DFT results

Formula & Case & Theory & Remark & ¹⁷O quadrupole coupling C_Q (eQV_zz/h) [MHz] \\
\hline
amorphous InGaZnO4 & O atom (bonded to 1 In, 2 Ga and 1 Zn; 3.49 Å from the defect) at interstitial H (charge +1; as a hydroxyl; nearest metals In at 2.4 Å, In at 2.6 Å, Ga at 2.9 Å, In at 3.0 Å and Ga at 3.1 Å) & HSE06 on r2SCAN geometries & such values missed their lab check; a learned potential made the glass & 3.13 \\